crystal & space group & case & method & remark & result \\
\hline
wurtzite GaN & P63mc & Mo on Ga's site, charge +1, spin 1, about C3v symmetry, nucleus: N with 4 Ga at 1.94 to 1.95 Å, 4.98 Å from the atom with the most spin, mean of 3 alike & HSE06 & - & ¹⁴N HFC principal value Aii (lowest in magnitude) 0.54 MHz; nitrogen-14 hyperfine interaction tensor eigenvalue with the middle absolute value 0.55 MHz; largest-magnitude principal component of the nitrogen-14 hyperfine interaction 0.88 MHz; core spin-polarisation contribution to the ¹⁴N Fermi contact term -0.06 MHz \\
tetragonal (P42/nmc) HfO2 with Sc on 6.25% of the cation sites and compensating vacancies on 1.56% of the O sites & - & clamped to the polar phase's (111) plane at -2% biaxial strain, in its own lowest orientation, one quasi-random Hf30Sc2O63 cell & r2SCAN+rVV10 & the tetragonal cell is distorted, and is tetragonal only on average & mean in-plane stress (tensile positive) -0.3 GPa \\
aqueous reaction HF + H16GeSi9 (SMILES [SiH2]1[SiH]2[SiH2][SiH]3[SiH2][SiH]1[SiH2][GeH]([SiH2]2)[SiH2]3) → H17FGeSi9 (SMILES F[SiH2][SiH]1[SiH2][SiH]2[SiH2][GeH2][SiH2][SiH]([SiH2]1)[SiH2]2) & - & undissociated molecules at 1 mol/L in pure water, no explicit solvent & LC-ωPBE-D3(BJ)/SMD//B3LYP-D4 & checked against only a few measurements; the continuum hydrates HF too weakly & Gibbs free energy of reaction at 25 °C -34.9 kJ/mol \\
low-density amorphous InGaZnO4 (4.75 g/cm³) & - & O atom (neighbours Ga at 1.87 Å (which has 4 O), In at 2.09 Å (6 O), In at 2.12 Å (5 O)), defect-free, quenched sample 5, 1 eV broadening, energy scale calibrated to ZnO's measured peak & r2SCAN with a full core hole & such values missed their lab check; a learned potential made the glass & leading-edge position of the O K-edge XAS at σ_abs = 0.25 Mb 531.57 eV; centroid energy of the O K-edge absorption spectrum between 528 and 548 eV 538.48 eV; E_peak (O K-edge XAS, peak 1 of 3) 533.2 eV; energy of the 2nd of 3 maxima in the oxygen K-edge X-ray absorption spectrum 536.2 eV; oxygen K-edge NEXAFS peak position (3rd peak out of 3) 538.1 eV \\
the reaction Si(CH3)2(CHCH2)* → Si(CH3)(CHCH2)* + CH3* on Al/Cu-terminated η2-CuAl(001) (axes b < c < a) & - & - & harmonic transition-state theory on rev-vdW-DF2 & this method missed its lab check on barriers; the saddle has no imaginary mode on a rigid slab; the surface itself rearranges & log10 k_fwd (s⁻¹) at 200 °C 1.2; log10 k_fwd (s⁻¹) at 300 °C 3.3; log10 k_fwd (s⁻¹) at 400 °C 4.7; lg(k_rev/s⁻¹) at 300 °C, site-normalised, unit coverages 4.2 \\
NTa & No. 187 & Be_{i} defect & r²SCAN & - & net Bader charge of beryllium 1.06 e; Be site moment, m(Be) 0 μ_B; relaxation volume 6.0 Å^3; d_min(Be-N) 1.68 angstrom \\
amorphous indium-zinc oxide (1:3 In:Zn) & - & Zn atom (bonded to 4 O; 2.89 Å from the defect) at an O vacancy holding two H (charge +2; as one H on metal and a hydroxyl; the missing O was bonded to 4 Zn; nearest metals Zn at 1.9 Å, Zn at 1.9 Å, Zn at 2.1 Å, Zn at 3.2 Å and Zn at 3.4 Å) & HSE06 on r2SCAN geometries & such values missed their lab check; a learned potential made the glass & ⁶⁷Zn quadrupole coupling constant (C_Q) 15.8 MHz \\
HfO4Zr & No. 7 & Au_{Hf} defect, polar orthorhombic phase, Hf and Zr in alternate (001) planes, charge -2, spin 1/2, about C1 symmetry & PBEsol on HSE06 geometries & - & combined contribution of all gold atoms to the net spin magnetisation 0.49 electrons; combined contribution of all hafnium atoms to the net spin magnetisation 0.02 electrons; combined contribution of all oxygen atoms to the net spin magnetisation 0.47 electrons; combined contribution of all zirconium atoms to the net spin magnetisation 0.02 electrons \\
SiO2(101) (α-cristobalite, 4.9 single silanols/nm²) & - & band of the O-H stretch of weakly hydrogen-bonded OH bonded to Si (the lower in wavenumber of 2 such; 2 modes per cell) at the reacting site before the step O-H* + SiMe3(NC4H8) → O-SiMe2(NC4H8)* + CH4, 1.6 nm² cell & rev-vdW-DF2 & - & mean length of the bonds involved in the stretch 0.981 angstrom \\
N2* on bixbyite Y2O3(111) fluorinated with 3.1 bridging F per nm² & - & coverage 0.52 per nm², intact & r2SCAN+rVV10 & not checked against measurements & adsorption energy E_ads (negative = exothermic) -0.30 eV \\
the gas-phase dissociative ionization e⁻ + Zr(OMe)4(NHMe2) → Zr(OMe)4⁺ + HNMe2 + 2 e⁻ & - & - & ωB97M-V//ωB97X-D3(BJ) & not checked against measurements & thermodynamic threshold (T = 0 K) 9.71 eV \\
amorphous indium-gallium oxide (3:1 In:Ga) & - & O atom (bonded to 4 In; 2.86 Å from the defect) at an O vacancy (charge +2; the missing O was bonded to 4 In; nearest metals In at 2.2 Å, In at 2.4 Å, In at 2.7 Å, In at 2.7 Å and In at 3.3 Å) & r²SCAN & such values missed their lab check; a learned potential made the glass; includes a lasting rearrangement of the glass & ¹⁷O C_Q 1.64 MHz; η (EFG) 0.57 \\